First-principles data

Compound & Method & Remark & Result \\
\hline
orthorhombic K₂Se₃ (010)/tetragonal BaMoO₄ (112) & r2SCAN+rVV10 & - & separation work 0.486 J/m2; shortest nearest-neighbour distance across the interface 2.67 Å; interface dipole potential step ΔV -1.14 eV \\
orthorhombic Ir₃Si₄ (100)/orthorhombic V₃B₄ (001) & r2SCAN+rVV10 & - & separation work 4.73 J/m2; shortest nearest-neighbour distance across the interface 2.06 Å; CPD 0.458 eV \\
tetragonal TiGa₃ (001)/hexagonal Ta₃AlC₂ (0001) & r2SCAN+rVV10 & - & separation work 4.64 J/m2; shortest nearest-neighbour distance across the interface 2.64 Å; CPD -0.670 eV \\
Fm-3m SrS(100) on Pnma YF3(010) & r2SCAN+rVV10 & - & separation work 0.501 J/m2; shortest nearest-neighbour distance across the interface 2.49 Å; interface dipole potential step ΔV -0.105 eV \\
cubic BaZrO₃ (110)/zinc-blende ZnTe (110) & r2SCAN+rVV10 & - & separation work 1.07 J/m2; shortest nearest-neighbour distance across the interface 1.96 Å; interface dipole potential step ΔV -1.66 eV \\
delafossite PtCoO₂ (11-20)/hexagonal SrAgP (10-10), coincidence cell 2 & r2SCAN+rVV10 & this method failed a lab check: work of separation & separation work 1.37 J/m2 \\
P21/c Ba2TiO4(010) on Pn-3m Cu2O(111) & r2SCAN+rVV10 & - & separation work 1.19 J/m2; shortest nearest-neighbour distance across the interface 1.82 Å; interface dipole potential step ΔV -2.27 eV \\
Heusler Co₂FeSi (110)/L12 CuAu₃ (110) & r2SCAN+rVV10 & - & separation work 3.05 J/m2; shortest nearest-neighbour distance across the interface 2.62 Å; CPD -0.204 eV \\
P63/mmc SrCuAs(10-10) on I4/mmm BaO2(001) & r2SCAN+rVV10 & - & separation work 0.494 J/m2; shortest nearest-neighbour distance across the interface 2.01 Å; interface dipole potential step ΔV 0.814 eV \\
CsCl-type ThTe (100)/cubic Ti₂C (100) & r2SCAN+rVV10 & - & separation work 2.61 J/m2; shortest nearest-neighbour distance across the interface 2.64 Å; CPD 0.112 eV \\
rhombohedral RbSmS₂ (0001)/rock-salt MgO (100) & r2SCAN+rVV10 & - & separation work 0.156 J/m2; shortest nearest-neighbour distance across the interface 3.62 Å; interface dipole potential step ΔV -0.140 eV \\
cubic Fe₃O₄ (111)/hexagonal WB₂ (0001) & r2SCAN+rVV10 & - & separation work 3.65 J/m2; shortest nearest-neighbour distance across the interface 2.03 Å; CPD 0.718 eV \\
C2/m BaBiO3(111) on I-42d AgAlTe2(110) & r2SCAN+rVV10 & - & separation work 1.35 J/m2; shortest nearest-neighbour distance across the interface 1.69 Å; interface dipole potential step ΔV -0.603 eV \\
fcc Al (100)/cubic SrO (100), coincidence cell 2 & r2SCAN+rVV10 & this method failed a lab check: work of separation & separation work 0.866 J/m2 \\
tetragonal PbTiO₃ (100)/trigonal CaZn₂As₂ (10-11) & r2SCAN+rVV10 & - & separation work 1.15 J/m2; shortest nearest-neighbour distance across the interface 2.11 Å; interface dipole potential step ΔV -0.489 eV \\
tetragonal AgAlS₂ (101)/tetragonal TlInSe₂ (211) & r2SCAN+rVV10 & - & separation work 0.719 J/m2; shortest nearest-neighbour distance across the interface 2.45 Å; interface dipole potential step ΔV 0.999 eV \\